crystal	case	theory	remark	energy relative to AcBbA BaAcB stacking [meV per unit cell]	interlayer spacing between the facing atomic planes [Å]
bilayer of α-In2Se3-type In2Te3 (fourfold side down) on α-In2Se3-type In2Te3 (fourfold side up) midway between AcBbA BaAcB and AcBbA CbBaC stacking	site letters run upward through the stack, cations lowercase and anions uppercase	rev-vdW-DF2	not checked against measurements; sensitive to the choice of valence shells	18.98	3.397